Calculations on a Zn atom (bonded to 4 O; 3.76 Å from the defect) at an O vacancy (charge 0; the missing O was bonded to 1 In and 3 Zn; nearest metals Zn at 1.7 Å, Zn at 1.9 Å, In at 2.0 Å, Zn at 2.5 Å and Ga at 3.5 Å) in amorphous InGaZnO4 with HSE06 on r2SCAN geometries (remark: such values missed their lab check; a learned potential made the glass; it may ionize in a larger cell) yield a zinc-67 quadrupolar coupling C_Q of 17.3 MHz.